Simulation summary

1. VS2 in P6_3/mmc, hexagonal, lattice fixed to that of NbS2: r²SCAN+D3(BJ) average nearest-neighbour interatomic distance 2.395 Å, mean distance d_avg of the 6 nearest atoms from the V site 2.395 Å